{"formula": "Pd₄VSi₅", "sg": "P3m1, No. 156", "xc": "DFT (PBEsol)", "DOS within ~0.2 eV of EF [states/eV per atom]": 0.488}
{"formula": "Al₃Hf₄", "sg": "P6/mmm, No. 191", "case": "+4.5% biaxial strain in the (0001) plane, other dimensions held", "xc": "r2SCAN meta-GGA", "DOS within ~0.2 eV of EF [states/eV per atom]": 0.369, "elastic strain energy [meV atom⁻¹]": 69.36, "⟨σ∥⟩ (tension positive) [GPa]": 11.74}
{"formula": "MoNbF₆", "sg": "P4/mmm, No. 123", "xc": "DFT (PBEsol)", "remark": "doubtful: the cell isn't fully relaxed", "DOS within ~0.2 eV of EF [states/eV per atom]": 0.861, "spin polarisation of the electronic states near the Fermi level [%]": 22.30, "largest on-site spin moment [μB]": 0.565}
{"formula": "Au₅Mo", "sg": "Cmmm, No. 65", "xc": "r2SCAN meta-GGA", "remark": "not the ground state", "DOS within ~0.2 eV of EF [states/eV per atom]": 0.489, "spin polarisation of the electronic states near the Fermi level [%]": 8.64, "largest on-site spin moment [μB]": 2.523}